Computed values

Q: What does DFT-r2SCAN give for alpha-VIr?
A: The elastic constant C11 is 460 GPa, the elastic constant C12 is 227 GPa, the elastic constant C13 is 166 GPa, the elastic constant C22 is 428 GPa, the elastic constant C23 is 169 GPa and the elastic constant C33 is 509 GPa.

Task: estimate the DFT-r2SCAN result for Hg2CdO2(SeO4) (space group P-1).
Answer: pressure derivative of the band gap -14.4 meV/GPa, theoretical dE_g/d ln V 0.81 eV, theoretical volume deformation potential of the minimum direct band gap 0.18 eV and bulk modulus (K) 55.9 GPa

Task: estimate the DFT-r2SCAN result for Sr2CaPd (space group Cmcm).
Answer: interband contribution to ε2 at 3 eV 4.3 and interband contribution to ε2 at 5 eV 2.2

Q: What does r2SCAN+U give for potassium hexafluorouranate(IV) (space group P-62m)?
A: The 3p-projected electron count per K site in the occupied bands is 6.0, the centre of gravity of the occupied K 3p states with respect to the top of the valence band is -12.00 eV, the 6d-projected electron count per U site in the occupied bands is 1.1, the centre of gravity of the occupied U 6d states with respect to the top of the valence band is -5.29 eV, the 5f-projected electron count per U site in the occupied bands is 2.5 and the centre of gravity of the occupied U 5f states with respect to the top of the valence band is -0.96 eV.